Computed values

With HISS, we obtain for the Na_Hf defect in monoclinic HfO₂ in P2₁/c (μ_tot(q = 0) = 1 μB, μ_tot(q = -1) = 0 μB, q = -1 in a metastable atomic configuration) (remark: the host also self-traps holes; such values missed their lab check) a vertical PL energy, valence band hole captured by the defect at q = -1 of 0.40 eV and a vertical optical transition energy for hole ionization at q = 0 of 3.97 eV.

With DD-r²SCAN, we obtain for a vacancy of N in β-Si3N4 in P63/m (on the N site with 3 Si neighbours at a mean 1.74 Å, net spin 1 μB at charge 0 and 0 μB at charge -1, in a metastable form at charge 0) (remark: such values missed their lab check) a vertical emission energy for radiative electron capture at charge state 0 of 2.19 eV, a Franck-Condon photoionization energy for electron release from charge -1 of 4.35 eV, a vertical PL energy, valence band hole captured by the defect at q = -1 of 2.60 eV and a vertical optical transition energy for hole ionization at q = 0 of 4.76 eV.

Calculations on Co on Si's site in 4H-SiC in P63mc (on the hexagonal site of Si, net spin 3 μB at charge 0 and 4 μB at charge -1, in a metastable form at charge 0) with HISS (remark: the spin is unsure; such values missed their lab check) yield a vertical emission energy for radiative electron capture at charge state 0 of 2.37 eV, a Franck-Condon photoionization energy for electron release from charge -1 of 3.00 eV, a vertical PL energy, valence band hole captured by the defect at q = -1 of 0.68 eV and a vertical optical transition energy for hole ionization at q = 0 of 1.31 eV.

With DD-r²SCAN, we obtain for the Nᵢ-Sb_Si complex in Si (spin state with total moment 1 μB for defect charge +1 and 0 μB for defect charge 0) (remark: such values missed their lab check) a vertical emission energy for radiative electron capture at charge state +1 of 0.28 eV, a Franck-Condon photoionization energy for electron release from charge 0 of 1.14 eV and a vertical optical transition energy for hole ionization at q = +1 of 0.87 eV.

With HSE06 hybrid DFT, we obtain for the Hᵢ-Li_Ga complex in GaN (spin state with total moment 1 μB for defect charge 0 and 0 μB for defect charge -1) (remark: such energies were too low in their lab check) a vertical emission energy for radiative electron capture at charge state 0 of 1.96 eV and a vertical optical transition energy for hole ionization at q = 0 of 1.26 eV.